PET-MAD-S 1.6+D3(BJ) (machine-learned potential) gives In5GaAs6 in P-4m2, no. 115 an average volume per atom of 27.0 Å³/atom. bond-order (force field) gives zinc-blende GaAs in F-43m, no. 216 (+4.5% axial strain along [110] at fixed cross-section) a strain energy Es of 18.19 meV/atom and a σ (uniaxial, tension positive) of 5.541 GPa.